DFT results

HfO2 (Pca21), N on O's site next to interstitial H, charge 0, at a 3-fold site of O, C1 symmetry | RPBE at r2SCAN's lattice | d(H···O) from the defect H to the closest acceptor it faces: 2.075 Å | length of the defect's N-H bond: 1.025 Å